Formula	Space group	Case	Method	Remark	Result
Hf3Zr3CN5	Pmm2	neutral N vacancy (site 5 of 5), 24-atom cell	GGA-PBEsol	-	DOS near E_F (about ±0.4 eV) 0.285 states/eV per atom
HfTi3Mn3Ir	Pmmm	-	HISS	doubtful	volume per atom 14.3 Å³ per atom
B19 MoRh	Pmma	-	r²SCAN	-	volume per atom 14.5 Å³ per atom
Cs4Pb2Cl4IBr3	Amm2	-	WC	doubtful: it includes the strain energy of another functional's geometry	Cs2PbCl2Br2–Cs2PbCl2I2 mixing energy (I4/mmm endmembers as reference) 1.608 meV/atom
Ge3N4	P31c	Na-for-Ge substitution (site 2 of 2), sublattice concentration 1/12	GGA-PBEsol	-	energy of substitution 6.52 eV
AsCuSe2	Pnma	Mn-for-Cu substitution, 12.5% Mn substitution	r2SCAN+rVV10	doubtful: the moment doesn't fit the electron count, so bands are partly filled on this k-mesh	net magnetic moment of the simulation cell (spin only) 4.89 μB; largest local spin magnetic moment μ_spin 4.305 μB
Fe8Zn intermetallic	I4/mmm	(110) slab, 11.9 Å thick film	r2SCAN+rVV10	doubtful: it includes the strain energy of another functional's geometry	surface energy σ 2.90 J m-2
cesium ruthenium oxide (Cs4RuO4)	C2/m	-	MACE-MPA-0 (machine-learned potential)	-	lowest optical phonon frequency at Γ (imaginary shown as negative) 47.87 cm^-1
Ba2Au5Ag5 intermetallic	Pmmm	Ca-for-Ba substitution (next to 12 Ag and 6 Au), sublattice concentration 1/4	DFT-LDA	doubtful: it includes the strain energy of another functional's geometry	energy of substitution 0.00 eV
AuCu4Sn intermetallic	F-43m	-	HSE	-	DOS near E_F (about ±0.4 eV) 0.323 states/eV per atom
AsCu3S4	P-43m	Sn-for-S substitution, sublattice concentration 1/16	BEEF-vdW	-	DOS near E_F (about ±0.4 eV) 0.338 states/eV per atom
MgCuIn4	I4/mcm	-	optB88-vdW	-	DOS near E_F (about ±0.4 eV) 0.318 states/eV per atom
RhNiZn2 intermetallic	Fm-3m	(110) slab, 4.1 Å thick film	r²SCAN	-	surface energy σ 1.74 J m-2
Rb2CdZn2S4	C2/m	neutral Cd vacancy, 36-atom cell, from the pure elements	SG4	doubtful: it includes the strain energy of another functional's geometry	E_f 3.24 eV
MgZn7S5Te3	Cm	Bi substituting for S (site 4 of 5), 1 in 10	DFT-LDA	doubtful: the moment doesn't fit the electron count, so bands are partly filled on this k-mesh	net magnetic moment of the simulation cell (spin only) 0.772 μB; largest local spin magnetic moment μ_spin 0.348 μB
Ni6SeSnTe	I4mm	-	HSE	-	DOS near E_F (about ±0.2 eV) 0.430 states/eV per atom